First-principles data

Compound & Symmetry & System & expt. & Method & Remark & Result \\
\hline
Cd6HgSe7 & R3m & - & - & r2SCAN & - & hole effective mass (harmonic mean over directions) 0.211 m₀ \\
orthorhombic perovskite SrZrO₃ & No. 62 & (100) plane strained biaxially by +2% & - & PBEsol & doubtful & hole effective mass (harmonic mean over directions) 0.888 m₀ \\
Ba2BiTaO6 & C2/m & +1.5% biaxial strain in the (010) plane & - & GLLB-SC & doubtful & hole effective mass (harmonic mean over directions) 0.482 m₀ \\
C₁₄H₁₂O₈S₄ & No. 2 & external pressure of 4.5 GPa & - & r²SCAN+D4 & - & hole effective mass (harmonic mean over directions) 2.536 m₀ \\
ilmenite NiTiO₃ & - & external pressure of 4 GPa & NiTiO3 (R-3) at ambient pressure: ordered moment 2.3 μB (for Ni, neutron diffraction) & HSE06 & - & hole effective mass (harmonic mean over directions) 1.342 m₀; largest atomic spin magnetic moment 1.713 Bohr magnetons \\
C₄H₈N₂O₄ & No. 12 & [100]–[010] shear strain: +2.4% & - & r²SCAN+D3(BJ) & doubtful & hole effective mass (harmonic mean over directions) 5.433 m₀ \\
Ag₂HfSO₆ & No. 225 & external pressure of 7.5 GPa & - & r2SCAN & doubtful & hole effective mass (harmonic mean over directions) 3.818 m₀ \\
Rn & No. 225 & - & - & rVV10 & - & hole effective mass (harmonic mean over directions) 0.836 m₀; Voigt–Reuss–Hill shear modulus 3.24 GPa; Young's modulus (Voigt–Reuss–Hill average) 8.35 GPa; second-order elastic constant C11 9.02 GPa; second-order elastic constant C12 5.46 GPa \\
Sc3Ga2N5 & I-4m2 & -2.4% biaxial strain in the (001) plane & - & SCAN+rVV10 & - & hole effective mass (harmonic mean over directions) 0.942 m₀ \\
Sr3AsClBr2 & P4/mmm & +0.5% biaxial strain in the (001) plane & - & LAK & - & hole effective mass (harmonic mean over directions) 0.453 m₀; total energy per atom referenced to zero strain 0.336 meV atom⁻¹; mean biaxial stress (tension positive) 0.454 GPa \\
Ga₅Sb₂AsS₃ & No. 25 & - & - & PBEsol & doubtful: the gap is so narrow that the bands may be inverted & hole effective mass (harmonic mean over directions) 0.192 m₀ \\
CdZn₄Se₅ & No. 119 & cell parameters taken from PbZn₄Se₅ & - & r2SCAN & - & hole effective mass (harmonic mean over directions) 0.259 m₀ \\
In₄SiO₈ & No. 12 & external pressure of 16 GPa & - & PBEsol & doubtful & hole effective mass (harmonic mean over directions) 4.179 m₀ \\
C₃H₁₂GaN & No. 160 & external pressure of 2 GPa & - & r²SCAN+D3(BJ) & doubtful & hole effective mass (harmonic mean over directions) 1.527 m₀ \\
Ba₂SrZr₃O₉ & No. 6 & cell parameters taken from Ba₂SrTi₃O₉ & - & SCAN & doubtful & hole effective mass (harmonic mean over directions) 0.751 m₀ \\
BaAl2Fe2O7 & P63/m & at 4.5 GPa & - & r²SCAN+rVV10 & doubtful & hole effective mass (harmonic mean over directions) 1.849 m₀ \\